Calculated properties

Compound  Space group  Case  Theory  Surface energy σ [J m-2]
Tb5NiPb3 intermetallic  P63/mcm  (11-20)-oriented surface, without spin polarization  DFT-r2SCAN  1.04
scandium selenide Sc5Se4  I4/m  (210)-oriented surface  DFT-r2SCAN  0.63
ZrPdAl2 intermetallic  Cmcm  (132)-oriented surface  DFT-r2SCAN  1.85
B2 CdGd  -  (110)-oriented surface  DFT-r2SCAN  0.96